Q: What does DFT-r2SCAN give for Ag2B2TeS3 (space group C2)?
A: The total magnetic moment per atom is 0.00 μB per atom.

Q: What does DFT-r2SCAN give for NbLi5O5 (space group P-1)?
A: The total magnetic moment per atom is 0.00 μB per atom.

Task: estimate the r2SCAN+rVV10 result for Mg2VN3 (space group Cmc21).
Answer: total magnetic moment per atom 0.00 μB per atom

Task: estimate the DFT-r2SCAN result for Rb2Zn3S4 (space group Ibam).
Answer: total magnetic moment per atom 0.00 μB per atom